DFT results

r2SCAN run on P on Ru's site in amorphous Ru72B28, mean over sites (remark: not checked against measurements; a learned potential made the glass; some hops end in hardly any well; only 2 sites gave a value; sites were chosen for an easy hop of the host's atom) finished: barrier to hop into a neighbouring Ru vacancy = 0.96 eV
RPBE//rev-vdW-DF2 run on surface reaction SiHCl3_ad → SiCl3_ad + H_ad on Si-terminated WSi2(112) (tetragonal phase) in the presence of 8.0 coadsorbed Cl per nm², A = 1.24 nm² (remark: the surface itself rearranges; the layer rearranges into a lower form than its reference; counts from the reactant's rearranged layer; the top may be too high, as its layer is in a higher form than the reactant's; may include a further rebuilding of the surface; the reactant is unbound in this method, so this means little) finished: activation barrier from the adsorbed reactant = 4.17 eV
r²SCAN+rVV10 run on chlorinated (-111) facet of m-HfO2 carrying 9.2 Cl per square nanometre, ligand transfer Cl* + Hdmae → dmae* + HCl (dmae = 2-dimethylaminoethoxide), which hands dmae to a top Hf atom (originally bonded to 4 O and 3 Cl), cell area 1.31 nm² (remark: not checked against measurements; includes the strain of a crowded layer) finished: adsorption energy before reaction (negative if bound) = -0.75 eV
ωB97X-D3(BJ) run on metathesis reaction Mo(CH3)2F4 + Al(CH3)3 → Mo(CH3)3F3 + Al(CH3)2F in the gas phase finished: activation entropy at 298 K and 1 bar (from separated reactants, singlet path) = -207.3 J/(mol K), zero-point contribution to the activation enthalpy (from separated reactants, singlet path) = 10.7 kJ/mol
r²SCAN+rVV10 run on one O2 molecule on free-standing pristine monolayer InSe, at the transition state for passing through (remark: the gas bonds to the opening on its way, and may stay there; the molecule can also react with the sheet) finished: distance of its centre of mass from the sheet's mid-plane = 2.57 Å, acute angle between the molecule's axis and the sheet's normal = 28 degrees, Bader charge of the molecule = -0.77 e, shortest distance from the molecule's O to the sheet's In = 2.35 Å, shortest distance from the molecule's O to the sheet's Se = 2.52 Å, O-O bond length in the molecule = 1.343 Å
HSE06 on r²SCAN geometries run on amorphous oxide of Ga and Zn in the atomic ratio 1:2, O atom (bonded to 2 Ga and 2 Zn; 3.69 Å from the defect) at interstitial H (charge +1; as a hydroxyl; nearest metals Zn at 2.3 Å, Zn at 2.5 Å, Ga at 2.6 Å, Zn at 2.8 Å and Zn at 2.9 Å) (remark: such values missed their lab check; a learned potential made the glass) finished: quadrupole coupling C_Q of ¹⁷O = 1.45 MHz
r²SCAN+rVV10 run on β-Si3N4(0001) surface terminated with 6.0 NH2 and 6.0 NH per nm², band of the rock of NH2 bonded to Si (mixed with the bend of CH bonded to two C and Ru; 2 modes per cell) at the reacting site after the step N-H* + Ru(EtCp)(dmpd) → N-Ru(EtCp)* + Hdmpd (dmpd = 2,4-dimethylpentadienyl), simulation cell of 1.5 nm² (remark: such values missed their lab check in r2SCAN+rVV10; the product may have lower forms) finished: harmonic wavenumber of the band's lowest mode = 892 cm-1, harmonic wavenumber of the band's highest mode = 921 cm-1, harmonic wavenumber (as seen by a field normal to the surface) = 919 cm-1, harmonic wavenumber (as seen by a field parallel to the surface) = 906 cm-1
LC-ωPBE-D3(BJ)/SMD//B3LYP-D4 run on aqueous cleavage of the Si-O bond of Si(OH)3-OGe(OH)3 (a cluster model of SiGe's oxide) by OH⁻ with N(CH3)4⁺, 3 more waters included explicitly, 1 mol dm⁻³ etchant with its components already associated, proceeds associatively (remark: this method missed its lab check) finished: Gibbs energy barrier at 25 °C (largest rise from the reactants or any minimum reached first) = 42.3 kJ/mol, log10 of the Eyring rate per bond in s⁻¹ (25 °C, 1 mol/L of preassociated etchant) = 5.4
ωB97M-V//ωB97X-D3(BJ) run on reaction of AlH(CH3)(OH) with H2O to form AlH(OH)2 and CH4 in the gas phase (remark: this method missed its lab check on activation energies) finished: activation enthalpy at 298 K (from separated reactants, singlet path) = -7.6 kJ/mol
HSE06 run on oxygen vacancy near the interface between Al2O3 and As-terminated GaAs(001), 4.7 Å into the amorphous Al2O3 from interface 1, the upper (001) face of GaAs terminated in arsenic, at a site bonded to 2 aluminum atoms (remark: one site in one model; a lower structure may be missing; this method missed its lab check) finished: effective correlation energy U (charge +1) = -0.84 eV
LAK on r²SCAN geometries run on amorphous oxide of In and Ga in the atomic ratio 1:2, Ga atom (bonded to 4 O at 1.84 to 1.91 Å), defect-free, melt-quenched sample 4 (remark: such values missed their lab check; a learned potential made the glass) finished: quadrupole coupling C_Q of ⁷¹Ga = 19.1 MHz
r²SCAN+rVV10 run on hydroxylated ZnO(10-10) surface of wurtzite with 3.0 terminal OH, 3.0 bridging OH and 3.0 H2O molecules per nm², C atom (in C5H7O2; bonded to 3 H and C; one of 2 alike) of reacted acetylacetone (enol) (split into C5H7O2 (on Zn) and H (on O)), adsorption density 0.75 nm⁻² (remark: other products may be lower) finished: bond length C-H = 1.09 Å, bond length C-C = 1.50 Å, height above the adsorbate-free surface's top heavy atom = 2.2 Å